DFT results

Compound, Space group, Case, Method, Result
Ti₄PtGa, I422, +0.8% biaxial strain in the (110) plane, GGA-PBEsol, "near-Fermi-level density of states (DOS, window half-width ≈ 0.2 eV) 1.291 states/eV per atom; strain energy Es 0.620 meV/atom; ⟨σ∥⟩ (tension positive) 0.849 GPa"
CdTiN2, P3m1, -, TASK, calculated min. direct gap 1.308 eV